Relaxed structures from a DFT study of Zn on Hf's site near the interface of amorphous HfO2 on amorphous InGaZnO4

They can include metastable forms and reference structures, such as a clean host or a free molecule. Learned potentials proposed many of the starting structures, and made any amorphous part.

A periodic cell (Ga20Hf39In20O160Zn21, charge +2), relaxed in r2SCAN:
260
Lattice="11 0 0 0 11 0 0 0 26.3517" pbc="T T T"
O 5.029 0.43 0.231
In 1.655 9.306 0.234
O 7.855 1.497 0.299
O 6.046 8.488 0.322
O 4.344 5.846 0.46
O 7.855 0.065 0.708
Ga 0.81 4.452 0.698
O 3.435 8.4 0.701
O 10.248 5.613 0.892
Zn 5.009 2.353 1.007
In 9.671 2.286 1.104
O 0.174 7.966 1.195
Zn 6.749 7.282 1.691
O 7.108 5.311 1.752
In 9.688 9.548 1.841
In 4.949 9.592 1.799
In 1.775 1.132 1.885
O 0.598 2.933 1.986
O 1.746 5.473 2.014
O 0.827 10.291 1.953
O 3.393 2.368 2.092
Ga 8.924 5.61 2.272
In 3.613 6.615 2.261
O 8.577 7.566 2.278
Zn 7.299 0.847 2.434
Ga 0.665 6.917 2.626
O 5.959 2.167 2.706
O 9.12 3.767 2.761
O 3.49 10.727 2.779
O 9.23 1.046 2.905
O 5.247 7.738 2.922
Zn 2.852 3.939 2.98
O 6.581 10.197 3.018
Zn 6.223 4.124 3.12
O 2.056 7.949 3.197
O 4.495 4.878 3.495
Ga 1.997 9.793 3.565
Zn 4.302 1.371 3.675
O 10.365 6.083 3.661
In 0.005 3.975 3.838
O 9.955 9.35 3.91
O 1.295 0.647 4.107
Zn 8.43 2.478 4.228
O 7.557 5.971 4.549
O 1.844 4.104 4.621
In 8.923 7.638 4.612
In 10.24 0.279 4.732
Ga 6.834 10.231 4.819
In 5.616 7.089 4.883
O 6.867 3.291 4.98
O 3.526 6.616 5.076
O 10.162 2.649 5.239
O 2.488 9.607 5.349
O 3.771 2.248 5.419
O 7.122 8.53 5.353
O 5.341 0.057 5.548
O 8.135 0.458 5.482
In 3.584 4.564 5.706
Zn 5.602 2.056 5.995
Ga 7.24 4.814 5.958
In 2.141 0.682 6.1
Ga 2.898 7.973 6.083
O 5.572 5.451 6.428
O 9.786 7.531 6.548
O 0.148 10.731 6.551
O 4.663 8.319 6.772
Ga 10.617 3.1 6.989
Zn 0.188 8.822 6.985
Ga 4.866 10.113 7.096
O 1.678 7.531 7.34
Ga 7.913 0.73 7.35
O 8.378 4.792 7.391
O 1.068 1.994 7.516
O 0.063 4.813 7.459
O 6.64 2.115 7.6
Ga 9.705 6.1 7.66
O 3.263 10.798 7.749
O 3.133 4.497 7.782
Zn 5.499 6.877 7.816
O 9.33 2.098 7.896
Zn 1.688 5.784 8.183
O 6.302 10.522 8.169
O 8.911 10.506 8.285
In 10.733 0.55 8.7
Zn 2.26 2.933 8.667
O 7.241 7.147 8.655
In 7.851 3.354 8.945
O 0.609 9.494 8.88
In 7.702 9.079 9.113
Zn 5.591 1.222 9.199
Ga 2.428 9.965 9.219
O 4.121 2.583 9.319
O 4.558 6.3 9.402
O 10.256 6.704 9.393
Ga 4.411 4.42 9.557
O 3.709 8.848 9.913
O 6.281 4.419 10.067
O 2.116 5.736 10.131
O 1.859 0.345 10.242
Ga 10.917 8.353 10.175
O 7.164 1.794 10.279
O 1.53 2.907 10.511
O 9.051 3.933 10.552
In 6.424 6.604 10.587
Ga 3.174 7.175 10.617
O 10.079 1.077 10.655
O 9.276 9.042 10.699
O 4.839 0.456 10.825
Ga 9.669 5.641 10.813
O 6.494 8.843 10.862
In 3.236 1.732 11.173
O 1.45 8.118 11.194
Ga 4.886 9.699 11.161
In 8.263 0.432 11.38
O 3.735 4.091 11.534
Ga 1.752 4.447 11.46
O 8.243 6.423 11.648
Zn 0.591 0.351 11.69
Zn 6.795 3.208 11.711
O 0.009 5.044 11.92
O 4.624 6.823 11.938
In 9.859 3.034 12.313
In 8.76 8.441 12.702
O 0.026 9.806 12.718
Ga 4.51 5.189 12.782
O 7.983 2.054 12.886
O 4.341 9.408 12.859
O 2.788 0.997 13.124
O 6.194 4.438 13.109
Ga 1.052 8.275 13.057
O 8.001 10.427 13.144
O 10.995 1.571 13.221
O 1.609 3.909 13.385
O 10.459 7.297 13.372
O 2.04 6.646 13.461
Zn 5.589 8.172 13.538
Zn 7.814 5.693 13.607
O 7.294 7.549 13.822
O 9.47 4.467 13.926
Hf 0.307 5.543 14.071
Zn 3.327 10.337 14.156
Zn 10.453 10.813 14.163
Hf 1.685 2.166 14.344
O 4.232 5.424 14.602
Hf 7.584 0.925 14.7
O 1.892 8.834 14.734
O 5.832 2.224 15.096
Hf 3.007 7.045 15.253
O 4.735 8.101 15.324
Hf 5.646 4.19 15.369
O 9.146 10.939 15.527
O 0.857 0.307 15.563
O 7.336 5.151 15.563
O 8.665 2.366 15.745
O 3.128 2.645 15.761
O 0.383 2.848 15.788
O 10.276 5.972 15.834
O 6.223 10.807 15.771
O 1.721 5.5 15.861
O 3.524 10.675 16.041
Hf 9.139 4.314 16.129
Hf 4.634 1.238 16.5
Hf 10.263 1.278 16.689
Hf 1.266 9.651 16.717
Hf 5.809 9.037 16.753
O 7.489 8.051 16.924
O 2.369 7.783 17.107
O 10.774 8.205 17.134
Hf 1.83 3.381 17.336
O 5.4 4.309 17.326
Hf 0.582 6.344 17.415
O 10.841 4.252 17.612
O 8.269 4.648 17.93
O 5.053 7.393 17.918
O 10.466 10.566 17.856
O 5.862 1.489 18.064
Hf 9.012 8.755 18.124
O 3.448 2.308 18.248
Hf 6.695 6.1 18.176
O 1.018 1.835 18.307
O 9.313 1.955 18.348
O 2.252 10.2 18.311
O 2.074 5.118 18.549
O 5.073 9.914 18.507
O 7.919 10.377 18.613
Hf 3.53 8.467 18.959
Hf 5.166 3.224 19.145
O 8.089 7.185 19.19
Hf 9.759 3.795 19.282
O 10.56 6.075 19.303
Hf 2.5 0.835 19.593
O 1.643 7.735 19.65
Hf 9.57 0.392 19.663
O 5.788 5.29 19.725
Hf 6.25 0.232 19.75
O 9.941 8.887 20.011
O 6.756 2.502 20.212
O 4.483 1.268 20.341
Hf 1.341 5.715 20.361
O 8.576 4.787 20.546
O 0.446 0.165 20.581
O 4.201 7.583 20.637
O 2.932 9.914 20.582
O 0.404 3.963 20.668
O 9.61 2.205 20.782
O 4.082 3.828 20.786
Hf 9.222 6.731 20.89
Hf 0.826 9.091 20.94
O 8.017 0.172 20.97
O 2.192 1.94 21.334
O 5.894 9.885 21.389
Hf 4.61 5.72 21.593
Hf 7.494 3.535 21.732
O 0.132 7.049 21.732
O 7.824 7.825 21.836
Hf 0.301 2.198 21.862
O 2.483 5.932 22.001
Hf 4.136 9.178 22.197
Hf 4.035 2.337 22.279
O 6.442 5.162 22.317
Hf 7.777 9.764 22.421
O 2.006 8.724 22.585
O 9.825 9.578 22.737
O 4.09 0.223 22.811
O 8.921 5.669 22.838
O 6.079 2.345 22.963
O 4.978 7.357 23.041
O 4.08 4.278 23.23
O 8.643 2.888 23.265
Hf 1.472 7.002 23.44
O 0.392 0.817 23.517
O 0.311 3.407 23.489
Hf 7.183 6.724 23.521
O 8.225 0.203 24.132
O 6.992 8.731 24.06
O 3.012 2.065 24.173
Hf 9.617 4.459 24.312
O 3.842 9.275 24.477
Hf 10.173 10.463 24.479
Hf 7.242 2.062 24.604
O 0.069 6.029 24.613
O 2.93 6.453 24.73
Hf 3.822 0.249 24.776
O 5.823 5.934 24.907
O 0.513 8.671 24.912
Hf 1.045 2.12 24.992
Hf 3.901 4.52 25.174
O 8.431 6.397 25.228
O 5.83 0.372 25.32
Hf 4.578 7.536 25.343
O 8.093 3.691 25.518
O 5.444 3.215 25.742
Zn 7.323 9.683 25.699
O 10.652 3.431 25.922
Hf 10.101 7.243 25.906
O 10.655 0.872 26.042
O 2.181 3.767 25.977
O 2.209 0.396 26.084
O 9.28 9.184 26.083
Zn 6.761 4.895 26.247

A periodic cell (Ga20Hf39In20O160Zn21, charge +2), relaxed in r2SCAN:
260
Lattice="11 0 0 0 11 0 0 0 26.3517" pbc="T T T"
O 9.366 10.113 0.212
O 5.008 0.443 0.304
O 6.001 8.519 0.317
In 1.607 9.342 0.295
O 7.811 1.654 0.358
O 4.354 5.848 0.468
Ga 0.788 4.48 0.713
O 3.389 8.393 0.701
O 10.216 5.655 0.941
In 9.652 2.295 1.075
Zn 5.033 2.406 1.068
O 0.083 8.03 1.262
Zn 6.822 7.422 1.728
O 7.125 5.407 1.797
In 4.899 9.6 1.797
In 1.785 1.173 1.893
Zn 7.311 0.856 1.984
O 0.579 2.957 1.984
O 1.741 5.511 1.999
O 0.893 10.319 2.049
O 3.407 2.393 2.127
In 9.784 9.59 2.198
In 3.628 6.63 2.271
Ga 8.925 5.632 2.357
O 8.598 7.65 2.452
Ga 0.659 6.932 2.648
O 6.015 2.154 2.748
O 9.264 0.868 2.827
O 9.092 3.739 2.789
O 6.713 10.264 2.796
O 3.52 10.752 2.818
O 5.257 7.787 2.927
Zn 2.843 3.973 2.984
Zn 6.239 4.129 3.126
O 2.058 7.966 3.208
O 4.507 4.892 3.473
Ga 2.026 9.821 3.606
Zn 4.348 1.383 3.698
O 10.374 6.066 3.695
In 10.987 3.951 3.853
O 1.333 0.71 4.157
Zn 8.366 2.373 4.162
O 10.156 9.315 4.202
O 1.835 4.134 4.619
O 7.572 6.003 4.609
Ga 6.878 10.323 4.633
In 8.936 7.649 4.716
In 10.299 0.353 4.817
In 5.638 7.122 4.887
O 6.879 3.311 4.979
O 3.546 6.625 5.05
O 10.133 2.627 5.241
O 7.117 8.636 5.244
O 5.372 0.087 5.426
O 8.148 0.513 5.427
O 3.788 2.285 5.444
O 2.546 9.639 5.371
In 3.586 4.579 5.704
Zn 5.623 2.092 5.98
Ga 7.241 4.811 5.981
In 2.188 0.736 6.129
Ga 2.908 7.977 6.06
O 5.57 5.46 6.429
O 0.213 10.763 6.617
O 9.745 7.557 6.651
O 4.692 8.32 6.737
Ga 10.601 3.107 6.992
Zn 0.189 8.837 6.986
Ga 4.909 10.126 6.987
Ga 7.909 0.713 7.323
O 1.677 7.53 7.298
O 8.37 4.779 7.42
O 1.076 2.04 7.512
O 0.048 4.823 7.456
O 6.644 2.111 7.591
Ga 9.683 6.091 7.711
O 3.336 10.819 7.735
O 3.132 4.529 7.777
Zn 5.491 6.878 7.817
O 9.331 2.088 7.899
O 6.336 10.525 8.082
Zn 1.678 5.801 8.173
O 8.936 10.497 8.243
O 7.246 7.143 8.642
In 10.756 0.551 8.707
Zn 2.253 2.981 8.665
O 0.636 9.469 8.884
In 7.851 3.33 8.956
In 7.724 9.077 9.077
Zn 5.574 1.216 9.157
Ga 2.455 9.979 9.187
O 4.116 2.599 9.307
O 4.564 6.306 9.408
O 10.264 6.688 9.427
Ga 4.417 4.428 9.563
O 3.702 8.844 9.906
O 6.285 4.418 10.071
O 2.113 5.741 10.126
O 1.832 0.359 10.193
Ga 10.93 8.348 10.181
O 7.141 1.771 10.276
O 1.525 2.916 10.508
O 9.037 3.923 10.57
In 6.428 6.612 10.579
Ga 3.167 7.178 10.622
O 10.072 1.068 10.658
O 9.28 9.04 10.687
O 4.798 0.438 10.757
Ga 9.664 5.629 10.836
O 6.503 8.858 10.824
In 3.222 1.73 11.146
Ga 4.89 9.694 11.141
O 1.458 8.113 11.209
In 8.254 0.416 11.373
O 3.734 4.102 11.529
Ga 1.756 4.452 11.46
Zn 0.594 0.337 11.682
Zn 6.792 3.202 11.71
O 8.235 6.422 11.652
O 0.009 5.029 11.927
O 4.628 6.834 11.94
In 9.853 3.013 12.316
In 8.764 8.437 12.695
O 0.019 9.796 12.713
Ga 4.511 5.196 12.78
O 7.971 2.039 12.882
O 4.376 9.436 12.853
O 2.772 0.979 13.094
O 6.188 4.431 13.11
Ga 1.049 8.267 13.062
O 7.993 10.415 13.14
O 10.995 1.557 13.22
O 1.612 3.897 13.384
O 10.457 7.285 13.367
O 2.038 6.634 13.457
Zn 5.597 8.181 13.537
Zn 7.801 5.689 13.609
O 7.299 7.55 13.824
O 9.458 4.454 13.92
Hf 0.303 5.529 14.064
Zn 3.325 10.328 14.149
Zn 10.452 10.804 14.162
Hf 1.689 2.153 14.335
O 4.223 5.415 14.6
Hf 7.577 0.909 14.697
O 1.893 8.827 14.728
O 5.825 2.206 15.094
Hf 3.001 7.037 15.249
O 4.728 8.097 15.313
Hf 5.628 4.172 15.364
O 9.141 10.927 15.523
O 0.852 0.289 15.561
O 7.316 5.143 15.56
O 8.661 2.353 15.74
O 3.131 2.631 15.758
O 0.391 2.822 15.782
O 1.703 5.494 15.841
O 10.253 5.961 15.82
O 6.217 10.792 15.772
O 3.512 10.668 16.035
Hf 9.118 4.302 16.117
Hf 4.629 1.222 16.506
Hf 10.257 1.263 16.686
Hf 1.263 9.645 16.724
Hf 5.802 9.02 16.75
O 7.48 8.029 16.923
O 2.355 7.77 17.104
O 10.763 8.194 17.12
Hf 1.821 3.355 17.332
O 5.39 4.287 17.32
Hf 0.558 6.329 17.384
O 10.818 4.228 17.596
O 8.248 4.625 17.919
O 5.036 7.377 17.903
O 10.468 10.551 17.851
O 5.864 1.477 18.067
Hf 9.005 8.734 18.124
Hf 6.68 6.085 18.159
O 1.009 1.821 18.312
O 9.295 1.92 18.347
O 3.443 2.29 18.251
O 2.255 10.19 18.321
O 2.06 5.106 18.519
O 5.06 9.898 18.498
O 7.913 10.352 18.609
Hf 3.518 8.451 18.958
Hf 5.17 3.203 19.147
O 8.073 7.166 19.188
Hf 9.73 3.759 19.266
O 10.54 6.072 19.273
Hf 2.493 0.82 19.613
Hf 6.241 0.208 19.748
Hf 9.569 0.359 19.667
O 5.765 5.281 19.705
O 1.63 7.733 19.659
O 9.939 8.904 20.01
O 6.743 2.475 20.244
O 4.474 1.235 20.346
Hf 1.318 5.698 20.312
O 8.551 4.741 20.534
O 0.449 0.157 20.584
O 0.383 3.948 20.63
O 4.188 7.562 20.622
O 2.906 9.891 20.617
O 9.591 2.184 20.783
O 4.092 3.79 20.787
Hf 9.206 6.682 20.872
O 8.004 0.152 20.965
Hf 0.813 9.079 20.968
O 2.193 1.933 21.354
O 5.878 9.861 21.361
Hf 4.617 5.689 21.567
O 0.117 7.016 21.712
Hf 7.522 3.461 21.778
O 7.861 7.817 21.837
Hf 0.293 2.199 21.857
O 2.471 5.851 21.955
Hf 4.151 9.159 22.202
Hf 4.061 2.319 22.292
O 6.449 5.127 22.296
Hf 7.792 9.758 22.42
O 1.983 8.67 22.634
O 4.093 0.216 22.838
O 8.912 5.639 22.79
O 9.816 9.641 22.768
O 6.095 2.344 23.025
O 4.897 7.289 23.013
O 4.083 4.269 23.231
O 8.706 2.808 23.306
Hf 1.503 6.897 23.364
O 0.379 0.863 23.517
O 0.356 3.462 23.453
Hf 7.156 6.696 23.488
O 6.8 8.704 23.928
O 8.143 0.148 24.207
O 3.05 2.079 24.205
Hf 9.619 4.49 24.271
O 3.86 9.28 24.484
Hf 10.156 10.571 24.528
O 0.082 6.07 24.61
Hf 7.256 2.124 24.733
O 2.912 6.43 24.735
Hf 3.821 0.251 24.809
O 5.808 5.946 24.905
Hf 1.066 2.22 24.966
O 0.323 8.834 25.063
Hf 3.913 4.509 25.175
O 8.445 6.484 25.154
Hf 4.545 7.525 25.338
O 5.84 0.371 25.417
O 8.007 3.906 25.357
Zn 7.051 9.727 25.501
O 5.443 3.224 25.78
O 10.626 3.532 25.904
Hf 10.106 7.237 25.917
O 10.755 1.04 26.021
O 2.179 3.793 25.999
O 8.782 8.895 25.98
O 2.236 0.382 26.12
Zn 6.73 4.979 26.311

A periodic cell (Ga20Hf39In20O160Zn21, charge +1, net moment 1 μB), relaxed in r2SCAN:
260
Lattice="11 0 0 0 11 0 0 0 26.3517" pbc="T T T"
O 9.105 9.41 0.047
O 7.793 1.08 0.247
In 1.607 9.322 0.232
O 6.032 8.514 0.281
O 4.836 0.315 0.471
O 4.277 5.831 0.465
Ga 0.767 4.434 0.714
O 3.36 8.359 0.712
In 9.508 2.222 0.926
O 10.208 5.618 0.891
Zn 4.954 2.213 1.023
O 0.11 7.962 1.136
Zn 6.742 7.327 1.682
O 7.049 5.319 1.773
In 4.859 9.587 1.779
In 1.746 1.121 1.92
O 0.515 2.872 1.948
Zn 7.239 0.814 2.041
O 1.703 5.427 2.035
In 9.694 9.595 2.011
O 0.834 10.265 1.985
O 3.371 2.338 2.165
Ga 8.876 5.546 2.251
In 3.549 6.605 2.272
O 8.559 7.522 2.331
Ga 0.565 6.864 2.551
O 5.981 2.117 2.736
O 9.033 3.653 2.701
O 9.21 0.824 2.751
O 6.666 10.189 2.827
O 5.201 7.737 2.905
O 3.446 10.664 2.892
Zn 2.806 3.922 3.002
Zn 6.167 4.085 3.091
O 1.955 7.886 3.192
O 4.455 4.858 3.506
O 10.311 5.991 3.64
Ga 1.931 9.73 3.583
Zn 4.304 1.31 3.698
In 10.947 3.888 3.778
O 10.044 9.279 4.034
O 1.25 0.646 4.129
Zn 8.318 2.368 4.114
O 1.773 4.046 4.641
O 7.512 5.957 4.588
In 8.901 7.587 4.613
Ga 6.836 10.248 4.648
In 10.217 0.283 4.731
In 5.591 7.063 4.857
O 6.836 3.268 4.978
O 3.491 6.586 5.073
O 10.086 2.596 5.197
O 7.089 8.559 5.245
O 5.34 0.04 5.44
O 8.101 0.471 5.403
O 3.742 2.223 5.447
O 2.382 9.555 5.38
In 3.539 4.53 5.7
Zn 5.583 2.053 5.975
Ga 7.201 4.776 5.965
In 2.118 0.678 6.09
Ga 2.866 7.934 6.087
O 5.53 5.419 6.434
O 9.764 7.516 6.556
O 0.115 10.732 6.564
O 4.648 8.302 6.73
Ga 10.593 3.076 6.934
Zn 0.184 8.811 6.951
Ga 4.869 10.102 7.003
Ga 7.875 0.704 7.288
O 8.347 4.78 7.397
O 1.66 7.504 7.364
O 1.045 1.988 7.509
O 0.03 4.782 7.451
O 6.621 2.093 7.586
Ga 9.685 6.079 7.655
O 3.277 10.786 7.708
O 9.302 2.075 7.849
O 3.108 4.46 7.791
Zn 5.481 6.864 7.792
O 6.285 10.508 8.103
Zn 1.66 5.744 8.177
O 8.876 10.481 8.227
In 10.687 0.524 8.64
O 7.221 7.148 8.633
Zn 2.251 2.886 8.681
In 7.859 3.327 8.933
O 0.621 9.507 8.874
In 7.681 9.077 9.098
Zn 5.598 1.189 9.18
Ga 2.449 9.963 9.193
O 4.129 2.552 9.312
O 4.549 6.279 9.38
O 10.254 6.694 9.386
Ga 4.419 4.396 9.529
O 3.72 8.836 9.898
O 6.29 4.406 10.044
O 2.1 5.729 10.123
Ga 10.923 8.35 10.158
O 1.955 0.32 10.276
O 7.172 1.782 10.276
O 1.548 2.871 10.538
O 9.065 3.916 10.544
O 10.088 1.052 10.611
In 6.42 6.592 10.564
Ga 3.171 7.165 10.589
O 9.279 9.044 10.685
O 4.895 0.433 10.833
Ga 9.674 5.629 10.804
O 6.495 8.829 10.853
In 3.297 1.719 11.191
O 1.452 8.11 11.18
Ga 4.882 9.676 11.172
In 8.28 0.431 11.385
Ga 1.769 4.436 11.441
O 3.756 4.086 11.502
Zn 0.611 0.373 11.63
O 8.242 6.412 11.628
Zn 6.819 3.202 11.703
O 0.02 5.036 11.915
O 4.62 6.818 11.91
In 9.897 3.043 12.317
In 8.761 8.453 12.695
O 0.065 9.846 12.701
Ga 4.506 5.191 12.763
O 8.049 2.062 12.878
O 4.332 9.387 12.87
Ga 1.071 8.312 13.049
O 6.181 4.421 13.092
O 2.94 1.034 13.185
O 0.132 1.62 13.182
O 8.008 10.433 13.151
O 10.47 7.326 13.35
O 1.689 3.977 13.371
O 2.033 6.699 13.484
Zn 7.794 5.681 13.568
Zn 5.588 8.162 13.559
O 7.298 7.542 13.799
O 9.477 4.49 13.913
Hf 0.31 5.57 14.058
Zn 3.366 10.342 14.211
Zn 10.645 10.876 14.18
Hf 1.81 2.243 14.324
O 4.218 5.457 14.575
Hf 7.694 0.936 14.724
O 1.901 8.888 14.763
O 5.943 2.255 15.124
Hf 2.986 7.079 15.277
O 4.732 8.092 15.341
Hf 5.596 4.205 15.376
O 9.301 0.011 15.497
O 7.29 5.171 15.521
O 0.996 0.334 15.608
O 8.776 2.416 15.757
O 3.275 2.727 15.754
O 0.537 2.871 15.769
O 10.265 6.006 15.807
O 1.717 5.508 15.863
O 6.398 10.847 15.851
Hf 9.082 4.385 16.124
O 3.815 10.635 16.076
Hf 4.748 1.299 16.532
Hf 10.386 1.369 16.711
Hf 5.703 9.134 16.78
Hf 1.197 9.646 16.788
O 7.378 8.092 16.974
O 2.287 7.793 17.122
O 10.699 8.213 17.147
Hf 1.896 3.442 17.331
O 5.405 4.356 17.34
Hf 0.544 6.358 17.405
O 10.815 4.252 17.574
O 10.511 10.611 17.846
O 8.233 4.717 17.919
O 4.961 7.452 17.96
O 5.921 1.531 18.118
Hf 8.953 8.784 18.14
Hf 6.634 6.184 18.175
O 1.066 1.879 18.255
O 3.496 2.359 18.267
O 2.301 10.232 18.298
O 9.355 1.985 18.36
O 2.049 5.17 18.546
O 5.097 9.945 18.619
O 7.939 10.44 18.625
Hf 3.487 8.508 19.065
Hf 5.21 3.268 19.189
O 8.052 7.223 19.207
Hf 9.747 3.836 19.278
O 10.524 6.1 19.28
Hf 2.524 0.863 19.618
Hf 9.606 0.434 19.655
O 5.745 5.367 19.737
O 1.619 7.798 19.721
Hf 6.265 0.259 19.815
O 9.92 8.931 19.983
O 6.789 2.544 20.269
O 4.515 1.292 20.383
Hf 1.317 5.796 20.36
O 0.522 0.254 20.485
O 8.538 4.805 20.528
O 0.396 4.012 20.627
O 2.938 9.973 20.64
O 4.209 7.636 20.747
O 9.606 2.253 20.821
O 4.125 3.851 20.817
Hf 9.187 6.711 20.889
O 8.066 0.186 20.966
Hf 0.737 9.214 21.065
O 2.228 2.01 21.345
O 5.98 9.938 21.548
Hf 4.612 5.717 21.616
Hf 7.563 3.529 21.821
O 0.076 7.021 21.751
Hf 0.335 2.292 21.874
O 7.801 7.797 21.855
O 2.472 5.931 21.996
Hf 4.08 2.345 22.333
O 6.439 5.162 22.329
Hf 4.15 9.238 22.286
Hf 7.967 9.767 22.36
O 10.157 9.81 22.421
O 1.997 8.698 22.638
O 4.038 0.253 22.863
O 8.888 5.572 22.851
O 6.125 2.382 22.994
O 4.093 4.309 23.239
O 5.139 7.484 23.172
O 8.671 2.893 23.387
Hf 1.432 6.964 23.438
O 0.488 0.878 23.472
O 0.366 3.485 23.494
Hf 7.213 6.639 23.552
O 8.347 0.162 23.964
O 8.835 8.476 24.108
O 3.133 2.135 24.278
O 7.375 8.686 24.279
Hf 9.605 4.468 24.439
Hf 10.235 10.494 24.399
O 3.841 9.285 24.529
Hf 7.268 1.944 24.678
O 10.968 6.147 24.66
O 2.911 6.434 24.691
Hf 3.918 0.26 24.885
O 5.959 0.278 24.945
O 5.811 5.88 24.94
O 0.374 8.773 24.944
Hf 1.105 2.134 24.986
Hf 3.92 4.454 25.201
O 8.365 6.153 25.321
Hf 4.533 7.488 25.382
O 8.179 3.516 25.732
O 5.459 3.17 25.809
O 10.654 0.871 25.913
O 10.695 3.405 25.903
Hf 9.902 7.388 25.886
Zn 7.259 10.009 25.903
O 2.18 3.783 26.02
O 2.193 0.415 26.103
Zn 6.8 4.816 26.264
